r2SCAN on r2SCAN+rVV10 geometries gives one Ar atom in a-BN (sp²) (site of lowest insertion energy in one supercell, nearest atom of the unperturbed glass 3.05 Å from its center, tightest contact Ar–B 3.09 Å) (remark: not checked against measurements; the glass is a bond-switching model) a binding energy of the dissolved species in the host (free gas as zero, negative if bound) of -0.01 eV.
DD-PBE0 on r2SCAN geometries predicts that an extra Mg atom in phosphosilicate glass with one P to eight Si (charge 0, mean over cells' lowest sites) (remark: not checked against measurements; the glass is a bond-switching model) has a dissolution energy with respect to a free Mg atom of -2.64 eV.
RPBE on rescaled r2SCAN geometries gives the bound H–vacancy pair, with the vacancy on the V site, in vanadium aluminum carbide (space group P6$_3$/mmc) (H coordinated by 3 V, one Al displaced from its lattice site onto the V sublattice, vacancy formation energy included, referenced to H$_2$ gas and elemental V) (remark: not checked against measurements) a heat of solution without zero-point correction of 3.32 eV and a solution energy including r2SCAN zero-point energy of 3.39 eV.
r2SCAN on r2SCAN+rVV10 geometries gives one Ar atom in borophosphosilicate glass with three B and two P to 14 Si (modelled as Si28B6P4O75) (at one cell's lowest site, centred 3.01 Å from the nearest atom of the undisturbed glass, closest contact Ar to O 3.09 Å) (remark: not checked against measurements; the glass is a bond-switching model) a binding energy of the dissolved species in the host (free gas as zero, negative if bound) of -0.03 eV.
r2SCAN+rVV10 on rescaled r2SCAN geometries predicts that the bound H–vacancy pair, with the vacancy on the Al site, in copper dialuminide (space group I4/mcm) (Al vacancy creation plus H insertion beside 2 Al, chemical potentials set by H$_2$ gas and pure aluminum) (remark: not checked against measurements) has a heat of solution without zero-point correction of 1.54 eV and a solution energy including r2SCAN zero-point energy of 1.59 eV.
optB86b-vdW on r2SCAN geometries gives Ni substituting for Ta (Ni$_{Ta}$) in ditantalum nitride (space group P$\bar{3}$1m) (remark: not checked against measurements) a heat of solution of nickel (references: bulk Ni and bulk Ta) of 2.18 eV.
PBEsol on r2SCAN geometries predicts that an added V atom in a-SiO$_2$ (charge state q = +2, electron chemical potential at midgap, average over the cells' most stable sites) (remark: not checked against measurements; a learned potential made the glass) has a solution energy relative to bulk V of 3.18 eV and a dissolution energy with respect to a free V atom of -2.79 eV.
RPBE on r2SCAN geometries gives W at an interstitial site (W$_{i}$) in nickel monosilicide (space group Pnma) (remark: not checked against measurements; it pushes an atom of Ni off its site) a solution energy of W relative to bulk W of 2.36 eV.
PBEsol on rescaled r2SCAN geometries gives the bound F–vacancy pair, with the vacancy on the N site, in hafnium nitride (space group Fm$\bar{3}$m) (F coordination: 6 Hf, incl. E$_f$(V_N) vs. elemental N, F source: HF, H$_2$ released) (remark: not checked against measurements) a heat of solution without zero-point correction of 4.07 eV and a solution energy including r2SCAN zero-point energy of 3.99 eV.
RPBE on rescaled r2SCAN geometries gives F at an interstitial site (F$_{i}$) in titanium disilicide (space group Cmcm) (most stable configuration, F chemical potential from HF (reactant) and H$_2$ (product)) (remark: not checked against measurements) a heat of solution without zero-point correction of 3.44 eV and a solution energy including r2SCAN zero-point energy of 3.40 eV.
DFT-r2SCAN predicts that an Sn atom inserted into amorphous AlN (charge state q = +2, electron chemical potential at midgap, average over the cells' most stable sites) (remark: not checked against measurements; a learned potential made the glass; the glass settled further in some cells) has a solution energy relative to bulk Sn of 2.99 eV and a dissolution energy with respect to a free Sn atom of -0.14 eV.
rev-vdW-DF2 on r2SCAN+rVV10 geometries predicts that one N2 molecule in densified amorphous SiO2 (at one cell's lowest site, centred 2.89 Å from the nearest atom of the undisturbed glass, closest contact N to O 2.78 Å) (remark: not checked against measurements; the glass is a bond-switching model) has a binding energy of the dissolved species in the host (free gas as zero, negative if bound) of -0.06 eV.
DD-PBE0 on r2SCAN geometries gives an Cu atom inserted into amorphous ZrO$_2$ (charge state q = +2, electron chemical potential at midgap, average over the cells' most stable sites) (remark: not checked against measurements; a learned potential made the glass) a dissolution energy with respect to a free Cu atom of -2.96 eV.
RPBE on rescaled r2SCAN geometries gives C trapped at a vacancy of Si in RuSi (space group Pm-3m) (C next to 1 Si and 4 Ru, including the vacancy's formation, C taken from CH4 with release of H2, removed Si referred to the pure element) (remark: not checked against measurements) a heat of solution without zero-point correction of 4.29 eV and a solution energy including r2SCAN zero-point energy of 3.76 eV.
DFT-r2SCAN predicts that Au substituting for W (Au$_{W}$) in tungsten mononitride (space group Pm$\bar{3}$m) (chemical potentials bounded by the elemental phases or spontaneous vacancy formation, competing compounds not considered) (remark: not checked against measurements) has a dissolution energy of Au from bulk Au (W-rich) of 5.24 eV and a dissolution energy of Au from bulk Au (N-rich) of 4.28 eV.
DD-PBE0 on r2SCAN geometries gives an extra Tl atom in amorphous SiO2 (charge 0, mean over cells' lowest sites) (remark: not checked against measurements; a learned potential made the glass) a dissolution energy with respect to a free Tl atom of 0.02 eV.
PBE0-D3(BJ) on r2SCAN+rVV10 geometries predicts that one triplet O2 molecule in silicon oxycarbide (amorphous, 9 at% C, 0 at% H, model formula Si$_{42}$C$_{10}$O$_{64}$) (lowest-energy site in one cell, centered 3.04 Å from the nearest atom of the pristine glass, shortest O–O contact 3.04 Å) (remark: not checked against measurements; the glass is a bond-switching model; the search can miss sites where the gas takes an electron or reacts) has a binding energy of the dissolved species in the host (free gas as zero, negative if bound) of -0.22 eV.
r2SCAN+rVV10 on r2SCAN geometries gives atomic In incorporated interstitially in silicon-rich a-SiN:H ([H] = 13 at.%) (charge 0 e, most stable site in each amorphous cell, cell-averaged) (remark: not checked against measurements; the glass is a bond-switching model; charge or spin leaves the guest in some cells) a solution energy relative to bulk In of 1.46 eV and a dissolution energy with respect to a free In atom of -1.19 eV.
DFT-r2SCAN gives Ge at an interstitial site (Ge$_{i}$) in molybdenum disilicide (space group I4/mmm) (remark: not checked against measurements; may not be converged with the cell's size; a lower, disordered structure isn't counted; it pushes an atom of Si off its site) a solution energy of Ge relative to bulk Ge of 6.11 eV.
RPBE on rescaled r2SCAN geometries gives B trapped at a vacancy of Rh in RhSi (space group Pnma) (B next to 3 Si and 2 Rh, including the vacancy's formation, B taken from α-rhombohedral B, removed Rh referred to the pure element) (remark: not checked against measurements) a heat of solution without zero-point correction of 3.55 eV.
HSE06 on r2SCAN geometries gives an extra Ru atom in borosilicate glass with four B to 15 Si (charge state q = +1, electron chemical potential at midgap, average over the cells' most stable sites) (remark: not checked against measurements; the glass is a bond-switching model) a dissolution energy with respect to a free Ru atom of -1.34 eV.
PBE0-D3(BJ) on r2SCAN+rVV10 geometries gives one NH3 molecule in porous organosilicate glass (SiCOH) with two methyl groups to three Si (modelled as Si27C18O45H54) (at one cell's lowest site, centred 2.47 Å from the nearest atom of the undisturbed glass, closest contact H to O 2.39 Å) (remark: not checked against measurements; the glass is a bond-switching model) a binding energy of the dissolved species in the host (free gas as zero, negative if bound) of -0.36 eV.
r2SCAN+rVV10 predicts that one Ne atom in non-crystalline ZrO$_2$ (site of lowest insertion energy in one supercell, nearest atom of the unperturbed glass 2.37 Å from its center, tightest contact Ne–O 2.44 Å) (remark: not checked against measurements; a learned potential made the glass) has a binding energy of the dissolved species in the host (free gas as zero, negative if bound) of 0.22 eV and an E$_{sol}$(with ZPE) − E$_{sol}$(without ZPE) of 0.03 eV.
DFT-r2SCAN predicts that N at an interstitial site (N$_{i}$) in copper (space group Fm$\bar{3}$m) (ground-state site, N–Cu coordination number 6, nitrogen uptake from NH$_3$ with H$_2$ evolution) (remark: this method missed its lab check on heats of solution) has a heat of solution without zero-point correction of 2.96 eV and a heat of solution with zero-point correction of 2.54 eV.
PBEsol on r2SCAN geometries predicts that an Mo atom inserted into amorphous GeO$_2$ (charge state q = +3, electron chemical potential at midgap, average over the cells' most stable sites) (remark: not checked against measurements; a learned potential made the glass) has a solution energy relative to bulk Mo of 0.10 eV and a dissolution energy with respect to a free Mo atom of -7.02 eV.
DFT-r2SCAN predicts that an extra Rh atom in hydrogenated amorphous silicon carbonitride (SiCN:H) with 39% H (charge +1, Fermi level at mid-gap, mean over cells' lowest sites) (remark: not checked against measurements; the glass is a bond-switching model; the glass settled further in some cells) has a solution energy relative to bulk Rh of 2.06 eV and a dissolution energy with respect to a free Rh atom of -3.35 eV.
PBEsol on rescaled r2SCAN geometries gives the Cl–vacancy complex in tantalum (space group Im$\bar{3}$m) (vacancy creation plus Cl insertion from a Cl$_2$ gas reservoir, Cl–Ta coordination number 5) (remark: not checked against measurements) a heat of solution without zero-point correction of 1.45 eV and a solution energy including r2SCAN zero-point energy of 1.47 eV.
HSE06 on r2SCAN geometries gives an extra Ca atom in amorphous Si3N4 (charge +2, Fermi level at mid-gap, mean over cells' lowest sites) (remark: not checked against measurements; a learned potential made the glass; the guest binds to a flaw of the glass in some cells) a dissolution energy with respect to a free Ca atom of -3.38 eV.
r2SCAN+rVV10 on r2SCAN geometries gives an extra Ru atom in amorphous AlN (charge +4, Fermi level at mid-gap, mean over cells' lowest sites) (remark: not checked against measurements; a learned potential made the glass) a solution energy relative to bulk Ru of 7.18 eV and a dissolution energy with respect to a free Ru atom of 0.51 eV.
DFT-r2SCAN gives Au on Ta's site in TaC (space group Fm-3m) (remark: not checked against measurements) a heat of solution of gold (references: bulk Au and bulk Ta) of 6.88 eV.
DFT-r2SCAN predicts that Ni substituting for C (Ni$_{C}$) in titanium carbide (space group Fm$\bar{3}$m) (remark: not checked against measurements) has a solution energy of Ni relative to bulk Ni and diamond of 3.71 eV.
HSE06 on r2SCAN geometries gives an Li atom inserted into amorphous Al$_3$O$_3$N (charge state q = +1, electron chemical potential at midgap, average over the cells' most stable sites) (remark: not checked against measurements; a learned potential made the glass) a dissolution energy with respect to a free Li atom of -3.46 eV.